r2SCAN+rVV10 gives a single Re atom adsorbed on Cu(110) (remark: the adatom is metastable, as it's lower once it enters or rearranges the surface; functionals disagree on its spin) an energy change when the adatom swaps with a surface atom of -0.714 eV. r2SCAN+rVV10 predicts that an isolated Ni adatom on Au(111) under 3% biaxial tensile strain (remark: functionals disagree on its spin) has an energy change when the adatom swaps with a surface atom of -0.411 eV.